[DFT (LDA)] AgInGa₂ (P4/mmm, no. 123), neutral Ga antisite on the Ag site (Ga_Ag), supercell size: 32 atoms, reference: pure elements (remark: doubtful: it includes the strain energy of another functional's geometry): formation energy E_f = 0.05 eV
[DFT-r2SCAN] NbRu2NiAl2 (Amm2): cell parameter a = 3.121 angstrom, lattice parameter b = 4.198 angstrom, c lattice constant = 12.61 angstrom, theoretical density = 8.196 g/cm³, mean nearest-neighbour distance = 2.578 angstrom, min. internuclear distance = 2.549 angstrom
[DFT (LDA)] Cu2MnGaSe4 (I-42m), neutral Ga vacancy, 32-atom cell: density of states N(E) averaged over approximately EF ± 0.4 eV = 0.493 states/eV per atom, near-EF spin polarization = 49.47 %, total magnetic moment per cell = 13.02 μB, maximum atom-resolved spin moment = 3.750 μB
[r2SCAN+SOC] Mg₅PtZn₄ (P4/mmm, no. 123), Al-on-Mg substitution (Al_Mg) (next to 6 Mg and 8 Zn), 1 out of 20 (remark: doubtful: it includes the strain energy of another functional's geometry): substitutional energy = 0.25 eV